## Ta₁₃Mo₃ (space group No. 38), neutral V_{Mo} (next to 1 Mo and 7 Ta), 32-atom supercell
GGA-PBEsol results
mean density of states in a window of roughly ±0.4 eV centred on EF: 1.119 states/eV per atom

## minium (Pb₃O₄), Cu_{Pb} (3-fold site), 1 of 12 replaced
LDA results
remark: doubtful: the run may have ended in a false, metastable or unconverged electronic or spin state
theoretical width of the largest electronic gap close to EF: 0.645 eV
theoretical E_LUMO − E_HOMO: 0.000 eV
lab value: undoped Pb3O4 (red lead, P42/mbc): band gap 2.14 eV